First-principles data

Within r2SCAN, a-Hf0.54Ta0.25La0.21O2.02 (remark: a learned potential made the glass) is found to have a static dielectric constant of 20.8. a-ZrMgOxNy (Zr:Mg = 53:47, O:N = 54:46) was studied in r²SCAN+rVV10 (remark: a learned potential made the glass), where its density equals 4.459 g/cm³, its Young's modulus equals 129 GPa, its mean coordination of the cations equals 5.03, its mean bond length equals 2.108 Å and its formation energy equals -2.37 eV/atom. amorphous Hf55Zr26Ti19 oxide was studied in r2SCAN (remark: a learned potential made the glass), where its static dielectric constant equals 22.0. Within r²SCAN+rVV10, a-Al0.52Si0.27Ti0.11Hf0.1O1.74 (remark: a learned potential made the glass) is found to have a density of 3.568 g/cm³, a Young's modulus of 114 GPa, a mean coordination of the cations of 4.60, a mean bond length of 1.812 Å and a formation energy of -3.17 eV/atom. a-Zr0.55Si0.38Al0.07O1.965 was studied in r2SCAN (remark: a learned potential made the glass), where its static dielectric constant equals 12.4. a-SiSrOxNy (Si:Sr = 78:22, O:N = 41:59) was studied in r²SCAN+rVV10 (remark: a learned potential made the glass), where its density equals 3.194 g/cm³, its Young's modulus equals 114 GPa, its mean coordination of the cations equals 4.57, its mean bond length equals 2.020 Å and its formation energy equals -1.90 eV/atom. Within r²SCAN with HSE06's shift, a-SiAlOxNy (Si:Al = 93:7, O:N = 66:34) (remark: a learned potential made the glass) is found to have a calculated Tauc gap of 5.56 eV and a refractive index at 633 nm of 1.670. Within r²SCAN with HSE06's shift, a-HfMgSrOxNy (Hf:Mg:Sr = 65:27:8, O:N = 94:6) (remark: a learned potential made the glass) is found to have a calculated Tauc gap of 4.55 eV and a refractive index at 633 nm of 2.019. Within r2SCAN, a-Sn0.1Ge0.16Se0.74 (remark: a learned potential made the glass) is found to have a static dielectric constant of 8.96. Within r²SCAN+rVV10, amorphous As45Ge5Te50 (remark: a learned potential made the glass) is found to have a density of 5.231 g/cm³, a Young's modulus of 18.2 GPa, a mean coordination of 2.60, a mean bond length of 2.614 Å and a formation energy of 0.103 eV/atom. Within r²SCAN+rVV10, a-Zr0.69Ta0.31O2.155 (remark: a learned potential made the glass) is found to have a density of 6.336 g/cm³, a Young's modulus of 119 GPa, a mean coordination of the cations of 6.30, a mean bond length of 2.091 Å and a formation energy of -3.44 eV/atom. a-Si0.55Y0.4B0.05O1.775 was studied in r²SCAN+rVV10 (remark: a learned potential made the glass), where its density equals 3.538 g/cm³, its Young's modulus equals 84.4 GPa, its mean coordination of the cations equals 4.93, its mean bond length equals 1.974 Å and its formation energy equals -3.31 eV/atom. a-HfLaOxNy (Hf:La = 60:40, O:N = 83:17) was studied in r²SCAN with HSE06's shift (remark: a learned potential made the glass), where its calculated Tauc gap equals 3.90 eV and its refractive index at 633 nm equals 2.201. Within r²SCAN+rVV10, a-Zn0.42Sn0.31Zr0.22In0.05O1.555 (remark: a learned potential made the glass) is found to have a density of 6.097 g/cm³, a Young's modulus of 124 GPa, a mean coordination of the cations of 5.43, a mean bond length of 2.072 Å and a formation energy of -2.18 eV/atom. a-Hf0.88Zr0.07Si0.05O2 was studied in r2SCAN (remark: a learned potential made the glass), where its static dielectric constant equals 18.4. Within r2SCAN, a-Al0.66Si0.17Ti0.17O1.67 (remark: a learned potential made the glass) is found to have a static dielectric constant of 9.34.